Computed values

The Zr-vacancy pair (Zr_Hf–V_O) in monoclinic hafnium(IV) oxide (#14) (on O bonded to 3 Hf at 2.08 Å on average, magnetization 0 μB per cell at charge +2 and 1 μB per cell at charge +1) was studied in DD-r2SCAN (remark: from an extrapolated curve; such barriers missed their lab check, and real ones can be far lower), where its classical capture barrier from the configuration-coordinate curves (electron capture at charge +2) equals 0.45 eV.

The N-vacancy pair (N_O–V_O) in InGaZnO₄ (indium gallium zinc oxide) (#10) (cation-ordered structure, O site coordinated by 2 Ga + 2 Zn (mean distance 1.99 Å) and O site coordinated by 2 Ga + 2 Zn (mean distance 2.03 Å), total magnetic moment 1 μB for q = 0 and 0 μB for q = -1) was studied in DFT (r2SCAN) (remark: one charge is never the lowest (negative U); one charge would lose its carrier to a band; such barriers missed their lab check, and real ones can be far lower), where its classical capture barrier from the configuration-coordinate curves (electron capture at charge 0) equals 0.26 eV.

Within DD-r2SCAN, F on N's site in wurtzite GaN (P63mc) (net spin 1 μB at charge +1 and 0 μB at charge 0) (remark: one charge is never the lowest (negative U); such barriers missed their lab check, and real ones can be far lower) is found to have a classical capture barrier from the configuration-coordinate curves (electron capture at charge +1) of 0.00 eV, a Marcus capture barrier (electron capture at charge +1) of 0.01 eV, a classical capture barrier from the configuration-coordinate curves (hole capture at charge 0) of 0.64 eV and a Marcus capture barrier (hole capture at charge 0) of 0.57 eV.

A Rh-for-Al substitution in sapphire (aluminum(III) oxide) (total spin moment of 2 μB in the -2 charge state and 1 μB in the -3 charge state) was studied in DD-r2SCAN (remark: one charge is never the lowest (negative U); a lower electronic state was found; one vibration describes it poorly; such barriers missed their lab check, and real ones can be far lower), where its classical capture barrier from the configuration-coordinate curves (electron capture at charge -2) equals 0.62 eV and its Marcus capture barrier (electron capture at charge -2) equals 0.31 eV.

The Pt-Sn pair (Pt_Si–Sn_Si) in diamond cubic elemental silicon (total spin moment of 1 μB in the +1 charge state and 0 μB in the 0 charge state) was studied in DD-r2SCAN (remark: the spin is unsure; from an extrapolated curve; such barriers missed their lab check, and real ones can be far lower), where its classical capture barrier from the configuration-coordinate curves (hole capture at charge 0) equals 0.11 eV.

Within HISS, a Co-for-Si substitution in 4H-carborundum (at a hexagonal (h) Si lattice site, total spin moment 4 μB in the -1 charge state and 3 μB in the -2 charge state) (remark: the spin is unsure; from an extrapolated curve; such barriers missed their lab check, and real ones can be far lower) is found to have a classical capture barrier from the configuration-coordinate curves (hole capture at charge -2) of 2.32 eV.

The Si-vacancy pair (Si_N–V_N) in beta-trisilicon tetranitride (#176) (N sites: CN = 3 to Si, d_avg = 1.74 Å, and CN = 3 to Si, d_avg = 1.74 Å, M = 0 μB (q = 0), 1 μB (q = -1), metastable at q = 0) was studied in DFT (r2SCAN) (remark: one charge is never the lowest (negative U); such barriers missed their lab check, and real ones can be far lower), where its classical capture barrier from the configuration-coordinate curves (electron capture at charge 0) equals 1.60 eV, its Marcus capture barrier (electron capture at charge 0) equals 1.61 eV, its classical capture barrier from the configuration-coordinate curves (hole capture at charge -1) equals 1.18 eV and its Marcus capture barrier (hole capture at charge -1) equals 0.86 eV.

An As-for-O substitution in monoclinic gallium sesquioxide (on O bonded to 4 Ga at 2.01 Å on average, magnetization 1 μB per cell at charge +4 and 0 μB per cell at charge +3) was studied in hybrid DFT (HSE06) (remark: it has rearranged away from the named sites; one charge is never the lowest (negative U); an unsure charge correction; one vibration describes it poorly; the host also self-traps holes; such barriers missed their lab check, and real ones can be far lower), where its classical capture barrier from the configuration-coordinate curves (hole capture at charge +3) equals 0.01 eV and its Marcus capture barrier (hole capture at charge +3) equals 0.01 eV.

An O vacancy in zincite (zinc monoxide) (total spin moment of 0 μB in the +2 charge state and 1 μB in the +1 charge state) was studied in hybrid DFT (HSE06) (remark: one charge is never the lowest (negative U); such barriers missed their lab check, and real ones can be far lower), where its classical capture barrier from the configuration-coordinate curves (hole capture at charge +1) equals 0.11 eV.

Within HISS, Be on Si's site in α-quartz SiO2 (P3221) (net spin 0 μB at charge 0 and 1 μB at charge -1) (remark: the spin is unsure; a lower electronic state was found; one vibration describes it poorly; from an extrapolated curve; such barriers missed their lab check, and real ones can be far lower) is found to have a classical capture barrier from the configuration-coordinate curves (electron capture at charge 0) of 0.03 eV.

Within DD-r2SCAN, a vanadium-for-In substitution in c-diindium trioxide (on In bonded to 6 O at 2.19 Å on average, magnetization 1 μB per cell at charge +1 and 2 μB per cell at charge 0) (remark: the carrier changes its orbital on the way; such barriers missed their lab check, and real ones can be far lower) is found to have a classical capture barrier from the configuration-coordinate curves (electron capture at charge +1) of 0.01 eV and a Marcus capture barrier (electron capture at charge +1) of 0.01 eV.